compound; space group; functional; result
Hf2SSe5Sn; #156; PBEsol; calculated band gap 0.4 eV
Al5In2P7; #160; PET-MAD-S 1.6 (machine-learned potential); "GH 40.55 GPa; Hill-averaged Young's modulus 103.0 GPa; C11 136.1 GPa; C12 47.90 GPa; C13 38.77 GPa; C33 151.1 GPa"